First-principles data

Task: estimate the rev-vdW-DF2 result for a 6-atom Cu cluster on α-cristobalite SiO2(101) with 2.4 OSiMe3 and 2.4 OH per nm² (lowest form found, unreacted with the surface) (remark: the same calculation in r2SCAN+rVV10 missed its lab check; may include a change of the surface itself; an atom lies within the surface; rests on an intact structure that is metastable against reacting with the surface).
Answer: energy to split into adsorbed clusters of 4 and 2 atoms 1.60 eV and energy to split into adsorbed clusters of 3 and 3 atoms 2.75 eV